{"compound": "Ca4SbBr5", "space_group": "C2/m", "method": "AMSET (r2SCAN's bands fitted to HSE06's, with spin-orbit coupling)", "μp from AMSET at 300 K and 10¹⁹ holes/cm³ [cm² V⁻¹ s⁻¹]": 14}